First-principles data

Q: What does r2SCAN+U give for LiNi2CrO4 (P2/m) (remark: or more)?
A: The effective electron mass mn* in the direction of largest mass is 50 mₑ.